compound & space group & system & theory & remark & result \\
\hline
4H-SiC & P63mc & Si on C's site next to Ti on Si's site, 4H polytype, charge -1, Cs but nearly C3v symmetry, atom: the defect's Si, with 3 Si and 1 Ti as neighbours & PBEsol at r2SCAN's lattice & - & single-atom (Einstein) wavenumber (stiffest axis, with all other atoms held) 454 cm-1 \\
diamond cubic silicon & - & C$_{Si}$–H$_{i}$ complex, charge +1, C3v symmetry, atom: the defect's H, with 1 C as neighbours & r2SCAN & - & single-atom (Einstein) wavenumber (stiffest axis, with all other atoms held) 2557 cm-1; single-atom (Einstein) wavenumber (middle axis, with all other atoms held) 833 cm-1; single-atom (Einstein) wavenumber (softest axis, with all other atoms held) 831 cm-1 \\
monoclinic hafnia & - & N$_{O}$–Ti$_{Hf}$ complex, charge +3, at a 3-fold site of O, C1 symmetry, atom: the defect's N, with 2 O, 1 Ti and 2 Hf as neighbours & r2SCAN & the structure may be metastable in r2SCAN & single-atom (Einstein) wavenumber (stiffest axis, with all other atoms held) 755 cm-1; single-atom (Einstein) wavenumber (middle axis, with all other atoms held) 678 cm-1; single-atom (Einstein) wavenumber (softest axis, with all other atoms held) 549 cm-1 \\
α-quartz silicon dioxide & - & F$_{O}$–Vac$_{Si}$ complex, charge 0, C1 symmetry, atom: the defect's O, with 1 O and 1 Si as neighbours & r2SCAN & - & single-atom (Einstein) wavenumber (stiffest axis, with all other atoms held) 722 cm-1; single-atom (Einstein) wavenumber (middle axis, with all other atoms held) 581 cm-1; single-atom (Einstein) wavenumber (softest axis, with all other atoms held) 277 cm-1 \\